[r2SCAN meta-GGA] tetragonal PdPt8 [I4/mmm, tetragonal]: equilibrium crystal shape (ECS) elongation = 1, Wulff shape flatness = 1.02, area fraction of the dominant facet family in the Wulff shape = 49.5 %, weighted surface energy of the Wulff shape = 1.78 J/m², formation energy of a 5-nanometer particle = 0.208 eV/atom, particle sphericity from the Wulff construction = 0.94
[r2SCAN meta-GGA] TmIrO4 [P21/c]: equilibrium crystal shape (ECS) elongation = 1.09, Wulff shape flatness = 1.12, area fraction of the dominant facet family in the Wulff shape = 17 %, weighted surface energy of the Wulff shape = 1.37 J/m², formation energy of a 5-nanometer particle = -2.029 eV/atom, particle sphericity from the Wulff construction = 0.93
[r2SCAN meta-GGA] rhombohedral CaHf4N5 [R-3m, rhombohedral]: equilibrium crystal shape (ECS) elongation = 1, Wulff shape flatness = 1.101, area fraction of the dominant facet family in the Wulff shape = 92 %, weighted surface energy of the Wulff shape = 1.47 J/m², formation energy of a 5-nanometer particle = -1.704 eV/atom, particle sphericity from the Wulff construction = 0.83
[r2SCAN meta-GGA] tetragonal ordered Mg0.5Hg0.25Zn0.25S [I-42m, tetragonal]: equilibrium crystal shape (ECS) elongation = 1, Wulff shape flatness = 1.02, area fraction of the dominant facet family in the Wulff shape = 65 %, weighted surface energy of the Wulff shape = 0.529 J/m², formation energy of a 5-nanometer particle = -1.016 eV/atom, particle sphericity from the Wulff construction = 0.91
[r²SCAN+rVV10] hexagonal Nb2InB [P6_3/mmc, hexagonal]: equilibrium crystal shape (ECS) elongation = 1, Wulff shape flatness = 1.04, area fraction of the dominant facet family in the Wulff shape = 38 %, weighted surface energy of the Wulff shape = 2.424 J/m², formation energy of a 5-nanometer particle = -0.162 eV/atom, particle sphericity from the Wulff construction = 0.93
[r²SCAN+rVV10] tetragonal Y2Cd [I4/mmm, tetragonal]: equilibrium crystal shape (ECS) elongation = 1, Wulff shape flatness = 1, weighted surface energy of the Wulff shape = 1.15 J/m², formation energy of a 5-nanometer particle = 0.008 eV/atom, particle sphericity from the Wulff construction = 0.94
[r2SCAN meta-GGA] rhombohedral Ba2PrSbO6 [R-3, rhombohedral]: equilibrium crystal shape (ECS) elongation = 1, Wulff shape flatness = 1.005, area fraction of the dominant facet family in the Wulff shape = 37 %, weighted surface energy of the Wulff shape = 1.07 J/m², formation energy of a 5-nanometer particle = -2.693 eV/atom, particle sphericity from the Wulff construction = 0.93
[r2SCAN meta-GGA] cubic Mg3Pt2In [Fd-3m, cubic]: equilibrium crystal shape (ECS) elongation = 1, Wulff shape flatness = 1, weighted surface energy of the Wulff shape = 1.094 J/m², formation energy of a 5-nanometer particle = -0.536 eV/atom, particle sphericity from the Wulff construction = 0.97